DFT results

1. TaIn₃O₇ in P1̄, No. 2: HSEsol theoretical E_gap 4.3 eV
2. Ti₄MgS₈ in F4̄3m, No. 216: DFT-r2SCAN (remark: the magnetic order is undecided) net spin moment 0.0 Bohr magnetons per atom
3. Be₈Ag₄Si₃O₁₆ in P3̄m1, No. 164: DFT-HSE06 net spin moment 0.0 Bohr magnetons per atom
4. Sn₄Au₄MnLi₃ in P4̄3m, No. 215: DFT-r2SCAN mean atomic volume 21 A^3/atom
5. MoVC₂ in P6₃/mmc, No. 194: DFT-r2SCAN mean atomic volume 10 A^3/atom
6. ordered LiSr₀.₇₅Ca₀.₂₅Ga₀.₇₅Al₀.₂₅N₂ in P1̄, No. 2: DFT-r2SCAN mean atomic volume 13 A^3/atom
7. (107) Zn₂La₆O₆Te₂Se₃ surface in I4̄m2, No. 119: DFT-r2SCAN (remark: may be polar) γ_surf 0.8 J/m^2
8. (201) Nb₄Hf₃Sr₂Ba₂O₁₅ surface in P4/mmm, No. 123: DFT-r2SCAN γ_surf 1.5 J/m^2
9. V₅Na₃O₁₄ in P1, No. 1: DFT-r2SCAN net spin moment 0.0 Bohr magnetons per atom
10. BiYO₄ in Pbcm, No. 57: HSE06+D3 mean atomic volume 13 A^3/atom
11. Ni₅Si₃ in P1̄, No. 2: DFT-r2SCAN net spin moment 0.0 Bohr magnetons per atom
12. V₃O₇ (trivanadium heptaoxide) in P2₁/c, No. 14: r2SCAN+U ΔH_f -2.3 eV/atom [experiment: V3O7 (C2/c): formation enthalpy -2327.9 kJ/mol (298 K)]